compound & space group & system & method & result \\
\hline
YNi2Al3 & P6/mmm & on the lattice of YPd2Al3 & r2SCAN & ⟨d_NN⟩ 2.691 Å; ⟨d⟩ from the Ni site to its 6 NNs 2.610 Å \\
ordered Sr₀.₅Ca₀.₅RhSn & Imma & - & HSE06 & cell volume per atom 24.5 A^3/atom \\